Simulation summary

compound, space group, system, functional, largest spin moment on one atom [μB], energy relative to the unstrained cell [meV/atom], "mean in-plane stress, positive in tension [GPa]", measured
MnGeO3, "R3c, no. 161", (0001) in-plane biaxial strain of -3.6%, DFT-PBE, 4.243, 36.07, -15.70, "unstrained MnGeO3 (orthorhombic, Pbca): ordered moment = 4.37 μB (for Mn, 1.1 K, Mn I site)"